* triclinic C7H9LiO9S in P-1: r²SCAN+rVV10 mean Bader basin volume (Li) 3.1 Å³, mean Bader basin volume (H) 2.7 Å³, mean Bader basin volume (C) 8.2 Å³, mean Bader basin volume (O) 17.6 Å³, mean Bader basin volume (S) 5.1 Å³